Q: What does OFR2 give for Mg3Pd2Au4Zn3 in Imm2 (remark: doubtful: it includes the strain energy of another functional's geometry)?
A: The mixing energy relative to MgPd2Zn and MgAu2Zn in the I4/mmm structure is 5.924 meV per atom.